DFT results

MoPd2Pt (No. 139); r²SCAN; elastic constant (C11) 349 GPa; elastic constant (C12) 231 GPa; elastic constant (C13) 185 GPa; elastic constant (C33) 348 GPa; elastic constant (C44) 132 GPa; elastic constant (C66) 141 GPa
Li4MnGeO6 (No. 5); r2SCAN+U; field gradient Vzz (Mn) 0.71 ×10²¹ V/m²; field gradient's asymmetry (Mn) 0.28; quadrupole coupling size (Mn) 5.70 MHz; highest NQR line (Mn) 1.69 MHz; field gradient Vzz (Ge) 0.95 ×10²¹ V/m²; field gradient's asymmetry (Ge) 0.44